Calculations on an Au_Cu center (site 1 of 4) in Cu4Pt5 in P1 (1 out of 16) with SevenNet-l3i5 (machine-learned potential) yield an energy of substitution of 0.5 eV.

Calculations on an Al_B center in LiBC4N4 in P-43m (1 out of 4) with r²SCAN yield an energy of substitution of 0.0 eV.

Calculations on a P_S center (next to 1 Cu and 3 In) in InCuS2 in R3m (1 out of 14) with r²SCAN yield an energy of substitution of 0.4 eV.

With PBEsol, we obtain for a Ni_Zn center (site 1 of 3) in InZn4Pt3Sr2 in C222 (1 out of 12) an energy of substitution of 1.0 eV.

With SevenNet-0 (machine-learned potential), we obtain for N substituting for O (site 2 of 6) in NbTi3O8 in Pmm2 (1 in 16) an energy of substitution of 3.0 eV.

Calculations on Te substituting for Br in LiBr in P42/mnm (1 in 16) with r²SCAN yield an energy of substitution of 3.2 eV.

With PBEsol, we obtain for a P_Se center (site 1 of 5) in HfSSe in P1 (1 out of 10) (remark: doubtful: it includes the strain energy of another functional's geometry) an energy of substitution of 1.9 eV.

Calculations on Y substituting for Ba in Ba2LaRuO6 in R-3 (1 in 6) with r²SCAN (remark: not the ground state) yield an energy of substitution of -1.0 eV.

Calculations on a Sn_Ga center (next to 8 Ga and 4 La) in Ga6ScLa in P4/mmm (1 out of 24) with r²SCAN-L (remark: doubtful: it includes the strain energy of another functional's geometry) yield an energy of substitution of 0.1 eV.

With optB88-vdW, we obtain for an Ag_Sb center in SnSb2Te4 in R-3m (1 out of 8) an energy of substitution of 0.6 eV.

With PBEsol, we obtain for a Cu_Ni center in Al3Ni in Pmmm (1 out of 8) (remark: doubtful) an energy of substitution of 0.8 eV.

With r²SCAN, we obtain for a Zn_Co center in PtCoBa2O6 in Fm-3m (1 out of 4) (remark: not the ground state; doubtful: the run may have ended in a false, metastable or unconverged electronic or spin state) an energy of substitution of -0.3 eV.

With PET-MAD-S 1.6 (machine-learned potential), we obtain for a Ru_Rh center in Ni2RhNb in Pmmn (1 out of 8) an energy of substitution of 0.6 eV.

Calculations on a Sb_Ge center (next to 6 Hf and 3 Pd) in PdHfGe in P31m (1 out of 9) with PET-OMAD-S (machine-learned potential) (remark: doubtful: the cell isn't fully relaxed) yield an energy of substitution of 0.9 eV.

Calculations on a Si_In center in InYO3 in P63cm (1 out of 6) with r²SCAN yield an energy of substitution of -1.4 eV.

With MACE-MPA-0 (machine-learned potential), we obtain for a La_Ta center in M-type TaGdO4 in C2/c (1 out of 4) an energy of substitution of 3.0 eV.

Calculations on an In_Ga center in GaSrSi in P-6m2 (1 out of 8) with PBEsol yield an energy of substitution of 0.6 eV.

Calculations on a Zr_Ni center in Cu3Au-type InNi3 (1 out of 24) with SevenNet-0 (machine-learned potential) yield an energy of substitution of -1.3 eV.

Calculations on a Zn_Mg center in Co4ScMgB4 in P4/mmm (1 out of 4) with HSE06 yield an energy of substitution of 0.7 eV.

With r²SCAN+D3(BJ)-ATM, we obtain for a N_O center in YLaSbO2 in I4mm (1 out of 10) an energy of substitution of 4.6 eV.

With HSE06, we obtain for Pd substituting for Pt (site 1 of 2) in RhPt3 in P4/mmm (under +2.4% of biaxial strain in the (001) plane, 1 in 24) (remark: doubtful: it includes the strain energy of another functional's geometry) an energy of substitution of 0.0 eV.

With r²SCAN, we obtain for a Pb_Sc center in CrB-type ScSi in Cmcm (1 out of 14) an energy of substitution of 3.7 eV.

Calculations on As substituting for N in Sr2RhPtN in P4/mmm (1 in 6) with MS-PBEl (remark: doubtful: it includes the strain energy of another functional's geometry) yield an energy of substitution of 1.8 eV.

With r²SCAN+SOC, we obtain for a Ta_Hf center in Zn3Hf3N in Fd-3m (1 out of 12) (remark: doubtful: it includes the strain energy of another functional's geometry) an energy of substitution of 0.6 eV.

With PBEsol, we obtain for a Zn_Mg center in Rh3MgB in C2 (1 out of 6) an energy of substitution of 0.6 eV.

Calculations on Tl substituting for In (site 2 of 2) in CsYIn2Cl6 in R3 (1 in 6) with MACE-MPA-0 (machine-learned potential) yield an energy of substitution of -0.4 eV.

With r²SCAN+SOC, we obtain for Hg substituting for Ag in Au6Ag2Zn3 in C2/m (1 in 6) (remark: doubtful: it includes the strain energy of another functional's geometry) an energy of substitution of 0.3 eV.

With PET-OMAD-S (machine-learned potential), we obtain for a W_Ta center (site 1 of 2) in RhTa in Pmma (1 out of 12) an energy of substitution of 0.7 eV.

With PBEsol, we obtain for an I_S center (3-fold site) in CuLaS2 in P21/c (1 out of 16) an energy of substitution of 1.6 eV.

With PET-OMat-S (machine-learned potential), we obtain for Au substituting for Pt in Zr2PtSi2 in P4/mbm (1 in 6) an energy of substitution of 1.5 eV.

With HSE06, we obtain for an Au_Zn center (site 2 of 2) in beta-ZnP2 in P21/c (1 out of 16) (remark: doubtful) an energy of substitution of 1.4 eV.

With PBEsol, we obtain for a Hg_In center in InPdMg5 in P4/mmm (1 out of 4) an energy of substitution of -0.3 eV.